DFT results

## Bi2Rh2Sr (P21/m)
r²SCAN results
elastic constant (C46): -8.4 GPa

## V3Au2 (I4/mmm)
r²SCAN results
elastic constant (C11): 198 GPa
elastic constant (C12): 111 GPa
elastic constant (C13): 130 GPa
elastic constant (C33): 176 GPa
elastic constant (C44): 70.3 GPa
elastic constant (C66): 72.5 GPa

## C5H4O3N2 (Cmc21)
r2SCAN+rVV10 results
remark: elastically unstable
elastic constant (C11): 28.7 GPa
elastic constant (C12): 6.4 GPa
elastic constant (C13): 3.0 GPa
elastic constant (C22): 96.4 GPa
elastic constant (C23): 11.3 GPa
elastic constant (C33): 84.2 GPa

## PdB2S4O16 (P-1)
r2SCAN+rVV10 results
elastic constant (C24): -24.8 GPa
elastic constant (C25): 10.7 GPa
elastic constant (C26): -15.6 GPa
elastic constant (C34): -9.0 GPa
elastic constant (C35): 10.3 GPa
elastic constant (C36): -4.2 GPa